Computed values

rutile SnO2 (space group #136), pair made of Sb replacing Sn and In replacing Sn (Sb(Sn)–In(Sn)), charge +1, spin 1/2, about Cs symmetry, nucleus: Sn with 6 O at 2.07 to 2.08 Å, 3.7 Å from the atom with the most spin by PBEsol on HSE06 geometries (remark: the isotropic part lacks core polarization) => isotropic ¹¹⁹Sn hyperfine coupling a 27.0 MHz, axial ¹¹⁹Sn hyperfine coupling b (A∥ = a + 2b) -0.27 MHz
amorphous indium gallium oxide with an atomic In:Ga ratio of 1:1, In atom (bonded to 6 O; to 5 O without the defect; 3.99 Å from the defect) at an O vacancy holding one H (charge -1; as H on metal; the missing O was bonded to 3 In and 1 Ga; nearest metals Ga at 1.7 Å, In at 2.0 Å, In at 2.4 Å, In at 2.7 Å and In at 2.9 Å) by LAK on r2SCAN geometries (remark: such values missed their lab check, which had only other elements; a learned potential made the glass; the structure isn't a minimum in HSE06; it may ionize in a larger cell; metals trap two of the electrons, and in HSE06 such forms are almost never as stable as charge +1) => quadrupole coupling C_Q of ¹¹⁵In -281 MHz
ZrHfO4 (space group #7), pair made of an O vacancy and Sc replacing Hf (V(O)–Sc(Hf)), polar orthorhombic phase, Hf and Zr in alternate (001) planes, charge +2, spin 1/2, on the O site with 2 Hf and 1 Zr at a mean 2.11 Å, about C1 symmetry, nucleus: Sc with 6 O at 2.05 to 2.24 Å, part of the defect, 2.24 Å from the atom with the most spin by PBEsol on HSE06 geometries => net spin on the atom (in its Voronoi cell) -0.008 electrons
Si(111), with one OH on each top Si atom, band of the Si-O stretch of OH bonded to Si (the higher in wavenumber of 2 such; one mode per cell) at the reacting site before the step O-H* + HfCl4 → O-HfCl3* + HCl, 1.2 nm² cell by DFT (PBEsol) (remark: not checked against measurements; an idealized termination) => infrared intensity (per cell, field normal to the surface) 300 km/mol
1H-WS2 monolayer, free-standing, with two side-by-side S vacancies in the upper S plane and one Cs atom by rev-vdW-DF2 on r2SCAN+rVV10 geometries (remark: not checked against measurements) => barrier to pass through the sheet from where it lands (from above) 13.02 eV, barrier to pass through the sheet from where it lands (from below) 12.69 eV
SiHCl* on Co/Si-terminated CoSi(100) with Si* preadsorbed at 13.7 nm⁻², slab cell with a surface area of 1.17 nm² by r2SCAN+rVV10//rev-vdW-DF2 (remark: the same calculation in rev-vdW-DF2 missed its lab check on clean surfaces; the slab's lower magnetic state isn't used) => formation energy (against SiH4(g), HCl(g) and H2(g)) -1.32 eV, change in adsorption energy from the clean surface (positive if weaker) 0.66 eV
Dy2O3 (space group #206), interstitial Ru atom (Ru(i)) by DD-RSH-CAM => distance from the Ru atom to its nearest neighbour, O (charge 0) 2.38 Å, distance from the Ru atom to its nearest neighbour, O (charge -2) 1.99 Å
amorphous In-Ga-Zn-O (In:Ga:Zn = 2:1:1), In atom (bonded to 5 O; 3.98 Å from the defect) at an O vacancy holding one H (charge -1; as H on metal; the missing O was bonded to 1 In, 2 Ga and 1 Zn; nearest metals Ga at 1.6 Å, Ga at 1.6 Å, Zn at 2.1 Å, In at 2.1 Å and In at 3.7 Å) by r2SCAN meta-GGA (remark: not checked against measurements; a learned potential made the glass; it may ionize in a larger cell; metals trap two of the electrons, and in HSE06 such forms are almost never as stable as charge +1; without the cell's charged background, about 0.2 eV higher per unit of positive charge; with the core hole its sign may differ) => initial-state In 1s binding-energy shift (relative to its element's mean in the defect-free film) -0.34 eV, initial-state In 1s binding-energy shift (relative to the same atom without the defect) -0.03 eV
alpha-cristobalite SiO2 (101) surface, single silanol coverage 4.9 /nm², reaction O-Sb(OEt)2* + H2O → O-Sb(OH)(OEt)* + EtOH (co-reactant's ligand exchange; following O-H* + Sb(OEt)3 → O-Sb(OEt)2* + EtOH; the grafted Sb is bonded to one O of the surface), in-plane supercell area 1.63 nm² by transition-state theory on ωB97M-V//r2SCAN+rVV10 with a CCSD(T) cluster correction (remark: r2SCAN+rVV10 missed its lab check on barriers) => log10 of the rate constant of crossing the barrier in s⁻¹ (from the adsorbed state, 300 °C) 4.3, log10 of the rate constant of crossing the barrier in s⁻¹ (from the adsorbed state, 400 °C) 5.5
adsorbate-free Ni(111) surface, ordered monolayer of the sulfonic acid C6H6O3S (R-SO3H → RSO3* + ½ H2, R = phenyl), packing density 3.21 molecules/nm², 1 per supercell by r2SCAN+rVV10 on rev-vdW-DF2 geometries (remark: this kind of calculation missed its lab check; such changes were mostly too negative) => change in work function on coating -0.62 eV
Cu_6 on θ-TaN(0001) terminated by 1 ML NH at the next N sites, most stable structure located, not reacted with the substrate by DFT (PBEsol) (remark: the same calculation in r2SCAN+rVV10 missed its lab check; rests on an intact structure that is metastable against reacting with the surface; an idealized termination) => energy to split into adsorbed clusters of 4 and 2 atoms 1.47 eV
P-4m2 phase of InAlP2 with magnesium substituted for 6.25% of its aluminum atoms (6.8×10²⁰ dopants per cm³), ordered alloy, neutral dopants in a periodic supercell, undoped r2SCAN lattice parameters, without SOC by HSE06 on r2SCAN geometries (remark: this method missed its lab check) => calculated change in the band gap on doping (between the host-like band edges) -0.027 eV
ZnGaInO4 (space group #10), pair made of a Zn antisite on the Ga site and a Ga antisite on the Zn site (Zn(Ga)–Ga(Zn)), no cation disorder, net spin moment 1 μB in charge state +1 and 0 μB in charge state 0, charge state +1 being a metastable configuration by HSE06 hybrid DFT (remark: such values missed their lab check) => effective phonon energy (charge +1, along the +1/0 configuration coordinate) 22 meV, relaxation energy (charge 0, from the geometry of charge +1) 1.06 eV, Huang Rhys factor (charge 0, from the geometry of charge +1) 30, effective phonon energy (charge 0, along the +1/0 configuration coordinate) 30 meV, emission width at 0 K (electron capture at charge +1) 0.51 eV
HF adsorbed on Al-terminated Ni2Al3(10-11) by detailed balance with unit sticking on optB88-vdW//rev-vdW-DF2 (remark: the same calculation in rev-vdW-DF2 missed its lab check on binding energies) => log10 of the desorption rate constant in s⁻¹ (200 °C) 10.6, log10 of the desorption rate constant in s⁻¹ (300 °C) 11.3, log10 of the desorption rate constant in s⁻¹ (400 °C) 11.7
amorphous gallium zinc oxide with an atomic Ga:Zn ratio of 5:1, O atom (bonded to 3 Ga and 1 Zn; 2.83 Å from the defect) at an O vacancy with one H 2.1 Å away (charge -1; as H on metal; the missing O was bonded to 3 Ga; the metals nearest to the vacant site are Ga at 1.5 Å, Ga at 1.7 Å, Ga at 2.5 Å, Ga at 3.5 Å and Zn at 3.5 Å) by LAK on r2SCAN geometries (remark: such values missed their lab check; a learned potential made the glass; metals trap two of the electrons) => quadrupole coupling C_Q of ¹⁷O 3.26 MHz
AlRu (space group #221), interstitial-interstitial H–O complex, CsCl prototype, 108-site cell, d = 3.12 Å, non-overlapping host neighbour shells, H neighbours: 2 Ru + 2 Al, O neighbours: 2 Al + 3 Ru by r2SCAN meta-GGA (remark: not checked against measurements) => binding energy (positive if they attract) -0.093 eV
anatase TiO2 (I41/amd) with Ge on 3.12% of the Ti sites (9.1×10²⁰ cm⁻³), periodic array of neutral dopants, at the undoped r2SCAN lattice, no spin-orbit coupling by r2SCAN meta-GGA (remark: not checked against measurements) => number of free carriers per dopant in the host's bands 0.00
β-Si3N4(10-10) with 4.5 NH2 and 4.5 NH per nm², band of the antisymmetric C-H stretch of CH3 bonded to N (the 2nd highest in wavenumber of 3 such; 4 modes per cell) at the reacting site after the step N-H* + Hf(NMe2)4 → N-Hf(NMe2)3* + HNMe2, 1.3 nm² cell by rev-vdW-DF2 (remark: the product may have lower forms) => mean length of the stretching bonds 1.112 Å
Bi_5 cluster supported on bare rutile TiO2(110), no reaction with the surface by DFT (PBEsol) (remark: the same calculation in r2SCAN+rVV10 missed its lab check; depends on the slab's thickness) => energy of the heaped or upright form less the flat-lying form -1.28 eV
amorphous In-Zn oxide (In:Zn = 1:2), O atom (bonded to 1 In and 4 Zn; 2.72 Å from the defect) at an O vacancy (charge 0; the missing O was bonded to 3 Zn; nearest metals Zn at 1.5 Å, Zn at 1.7 Å, Zn at 1.7 Å, Zn at 2.9 Å and Zn at 3.2 Å) by HSE06 on r2SCAN geometries (remark: such values missed their lab check; a learned potential made the glass) => quadrupole coupling C_Q of ¹⁷O -1.01 MHz
ferroelectric t-PbTiO3(001) (P4mm) between (001)-oriented aluminum plates with no voltage across them, 16 cation layers, TiO2 below, PbO above, fcc Al lattice-matched to the film, abrupt interfaces, monodomain by PBEsol on r2SCAN+rVV10 geometries (remark: not checked against measurements; carriers spilled into the film in r2SCAN+rVV10, so barriers and fields reflect a pinned band edge, not the interface; an electrode reconstructed; sensitive to the k-mesh) => difference between the polarities in the two interfaces' mean electron barrier (polarized up minus down) 0.20 eV
a shorted capacitor of polar (Pca21) ZrO2 (001) between Pt(111) electrodes, 8 cation planes thick, fcc Pt strained to fit the film, abrupt single-domain model, polarization counted from cubic fluorite by LDA on r2SCAN+rVV10 geometries (remark: the same calculation in r2SCAN+rVV10 missed its lab check; the electrode is strained by up to 5.3%; an electrode reconstructed; includes any change in the interface's bonding) => change in the electron barrier on polarization switching (pointing away from the electrode minus toward it) -0.40 eV
polar orthorhombic (Pca21) ZrO2 with N on 3.12% of the anion sites and compensating vacancies on 1.56% of the O sites, (111) film at +2% biaxial strain, Zr32O61N2 cell, lowest unconstrained path found for polarization reversal in 32 formula units by r2SCAN+rVV10 => volume per cation site (at the transition state) 34.42 Å³, calculated band gap (at the transition state) 3.8 eV
CuInP2S6-type monolayer of CuAlP2S6, uniform polarization reversal at fixed lattice, starting with the dipole pointing up, s is the path length over all atoms by r2SCAN+rVV10 (remark: not checked against measurements) => height of the mobile cation above the layer's middle at s = 0.26 Å 1.00 Å, height of the mobile cation above the layer's middle at s = 0.52 Å 0.75 Å, height of the mobile cation above the layer's middle at s = 0.78 Å 0.50 Å, height of the mobile cation above the layer's middle at s = 1.02 Å 0.27 Å, height of the mobile cation above the layer's middle at s = 1.3 Å 0.00 Å